Relaxed structures from a DFT study of Ge on P's site in InAlP2 (P-4m2)

They can include metastable forms and reference structures, such as a clean host or a free molecule. Learned potentials proposed many of the starting structures, and made any amorphous part.

A periodic cell (Al12GeIn12P23, charge -1), relaxed in DD-RSH-CAM with forces of up to 0.11 eV/Å left:
48
Lattice="-4.0164 -8.0328 -5.6938 4.0164 -8.0328 5.6938 -8.0328 4.0164 5.6938" pbc="T T T"
Al -2.012 -10.03 -2.849
Al -6.082 -6.021 -2.828
P -2.009 -12.036 -1.584
P -6.05 -8.046 -1.536
P -1.97 -8.039 -1.533
P -6.062 -3.998 -1.537
P -1.977 -4.004 -1.533
In -3.995 -12.059 -0.006
In -8.034 -8.039 0.022
In -4.01 -8.028 -0.023
In -8.061 -3.996 0.008
In -4.016 -4.013 -0.031
P -4.018 -10.038 1.536
P -0.006 -10.036 1.544
P -4.004 -6.016 1.532
P -3.991 -2.009 1.54
P 0.01 -2.015 1.549
Ge 0.001 -14.057 1.591
P -8.031 -6.013 1.553
P 0.005 -6.023 1.552
P -7.991 -1.999 1.566
Al 1.987 -10.052 2.838
Al -6.021 -10.046 2.843
Al -2.009 -10.043 2.836
Al -6.008 -6.017 2.827
Al -2.003 -6.025 2.841
Al -5.988 -2.007 2.839
Al -1.989 -2.007 2.843
Al 1.998 -6.033 2.861
Al -9.986 -2.004 2.874
P -6.028 -12.068 4.11
P 2.001 -8.056 4.115
P -6.016 -8.017 4.102
P -2.013 -8.033 4.131
P -6.01 -4.014 4.134
P -2.001 -4.018 4.136
P -6.014 -0.007 4.142
In -8.036 -12.034 5.685
In -8.029 -8.05 5.679
In -4.028 -8.042 5.683
In 0.011 -8.031 5.68
In -8.01 -4.025 5.711
In -4.006 -4.022 5.695
In -8.017 0.009 5.711
P -4.036 -6.034 7.239
P -0.042 -6.035 7.24
P -4.027 -2.019 7.256
Al -2.028 -6.036 8.529

A periodic cell (Al12GeIn12P23, net moment 1 μB), relaxed in DD-RSH-CAM:
48
Lattice="-4.0164 -8.0328 -5.6938 4.0164 -8.0328 5.6938 -8.0328 4.0164 5.6938" pbc="T T T"
Al -6.142 -6.018 -2.785
P -2.043 -12.046 -1.611
P -6.047 -8.044 -1.523
P -1.969 -8.044 -1.52
P -6.061 -3.997 -1.518
P -1.978 -3.994 -1.518
In -4.009 -8.025 -0.013
In -8.053 -3.993 0.034
In -4.017 -4.015 -0.012
P -0.006 -10.132 1.543
P -4.01 -10.039 1.53
P -4.008 -6.02 1.536
P -0.003 -6.027 1.534
P -3.992 -2.013 1.547
P 0.007 -1.918 1.547
P -8.03 -6.02 1.558
P -7.972 -1.99 1.576
Ge -0.002 -14.058 1.687
Al -6.009 -10.052 2.823
Al -2.02 -10.058 2.845
Al -10.033 -5.994 2.84
Al -6.008 -6.011 2.83
Al -2.007 -6.027 2.836
Al -9.927 -1.999 2.915
Al -5.98 -2.003 2.859
Al -2 -1.994 2.852
P -5.992 -12.062 4.103
P -5.983 -8.032 4.09
P -2.005 -8.039 4.12
P 1.96 -8.048 4.092
P -6.011 -4.019 4.142
P -1.997 -4.018 4.125
P -6.022 0.005 4.152
In -8.031 -8.086 5.563
In -4.005 -8.042 5.687
In -0.007 -8.04 5.692
In -8.005 -4.062 5.712
In -3.999 -4.02 5.687
In 0.005 -4.02 5.687
In -8.015 0.045 5.717
In -4.026 -0.009 5.721
P -4.033 -6.032 7.23
P -0.053 -6.028 7.23
P -4.018 -2.023 7.251
Al -6.028 -6.054 8.526
Al -2.034 -6.04 8.525
Al -6.037 -2.02 8.517
In -4.026 -3.959 11.263

A periodic cell (Al12GeIn12P23, charge +3), relaxed in DD-RSH-CAM with forces of up to 0.13 eV/Å left:
48
Lattice="-4.0164 -8.0328 -5.6938 4.0164 -8.0328 5.6938 -8.0328 4.0164 5.6938" pbc="T T T"
Ge -3.863 -7.042 -3.571
Al -2.024 -9.951 -2.866
Al -6.134 -6.218 -2.644
P -2.115 -11.984 -1.595
P -2.221 -7.891 -1.647
P -5.961 -4.09 -1.595
P -2.077 -3.96 -1.635
P -6.194 -8.134 -1.318
In 0.015 -7.861 0.045
In -7.939 -4.053 -0.008
In -4.025 -4.042 0.021
In -4.125 -8.014 0.109
P -7.808 -1.992 1.445
P -0.046 -10.008 1.511
P -4 -10.048 1.566
P -8.049 -5.979 1.611
P -4.025 -6.001 1.596
P -0.05 -5.825 1.558
P -3.975 -2.033 1.556
P -0.078 -1.648 1.647
Al -6.016 -10.033 2.798
Al 1.979 -5.977 2.832
Al -9.61 -1.908 2.848
Al -2.028 -10.082 2.861
Al -6.025 -5.992 2.863
Al -2.032 -6.01 2.881
Al -5.934 -1.98 2.879
Al -2.097 -1.991 2.968
P -5.809 -12.081 3.995
P -1.953 -8.054 4.099
P -5.937 -8.046 4.111
P 1.928 -8.015 4.072
P -6.071 -3.985 4.153
P -2.013 -4.025 4.173
P -6.033 0.04 4.161
In -8.028 -7.684 5.373
In -8.085 0.152 5.608
In -0.006 -8.079 5.713
In -3.931 -7.974 5.663
In -4.036 -3.994 5.701
In -0.032 -4.021 5.747
In -4.167 -0.01 5.865
P 0.083 -6.07 7.218
P -3.979 -6.004 7.226
P -4.056 -2.047 7.309
Al -6.011 -5.993 8.437
Al -1.938 -6.074 8.464
In -3.9 -4.143 10.909

A periodic cell (Al12GeIn12P23, charge +2, net moment 1 μB), relaxed in DD-RSH-CAM with forces of up to 0.22 eV/Å left:
48
Lattice="-4.0164 -8.0328 -5.6938 4.0164 -8.0328 5.6938 -8.0328 4.0164 5.6938" pbc="T T T"
Ge -3.963 -6.079 -3.846
Al -6.357 -6.006 -2.744
P -2.098 -12.056 -1.653
P -5.992 -8.013 -1.576
P -1.942 -8.071 -1.465
P -6.028 -4.018 -1.541
P -1.956 -3.982 -1.461
In -8.034 -8.023 0.016
In -3.993 -8.008 0.015
In -4.005 -4.026 0.031
In -8.051 -4.005 0.061
P -4.01 -10.044 1.512
P -0.007 -6.026 1.532
P 0 -10.216 1.588
P -8.004 -6.025 1.561
P -4.012 -6.027 1.564
P -7.975 -1.991 1.573
P -4.019 -2.004 1.553
P 0.022 -1.843 1.576
Al -2.047 -10.065 2.836
Al -6.002 -10.047 2.791
Al -10 -5.968 2.841
Al -2.002 -6.027 2.841
Al -2.025 -1.986 2.825
Al -6.004 -6.019 2.853
Al -5.992 -2.012 2.879
Al -9.814 -2.006 3.053
P 1.92 -8.046 4.045
P -5.976 -12.029 4.107
P -5.976 -8.07 4.111
P -2.011 -8.052 4.101
P -6.01 -4.031 4.149
P -2 -3.999 4.092
P -5.999 0.017 4.142
In -8.085 -7.98 5.449
In -0.028 -8.066 5.675
In -3.988 -8.038 5.698
In -7.968 -4.092 5.742
In -3.99 -4.017 5.661
In -0.029 -3.999 5.664
In -7.968 0.071 5.735
P -4.035 -6.019 7.218
P -0.12 -6.023 7.178
P -3.995 -2.018 7.221
Al -5.993 -6.09 8.529
Al -2.068 -6.031 8.528
Al -6.027 -2.02 8.462
In -4.071 -4.011 11.166
